{"formula": "AlCu2Ca", "sg": "R-3m, #166", "xc": "r2SCAN", "density of states within about 0.4 eV of the Fermi level [states/eV per atom]": 0.404}
{"formula": "Al4In4N2As5P", "sg": "Cm, #8", "xc": "mBEEF", "density of states within about 0.4 eV of the Fermi level [states/eV per atom]": 0.137}